Simulation summary

Compound & Case & Method & Remark & Ec − ε(+/−) [eV] \\
\hline
F on O's site in amorphous InGaZnO4 (cooled at 3 K/ps) & at an O site originally bonded to Ga at 1.89 Å, Ga at 1.89 Å, Ga at 1.92 Å & HISS & a learned potential made the glass; not checked against measurements; one site in one model; includes a lasting rearrangement of the glass & -0.36 \\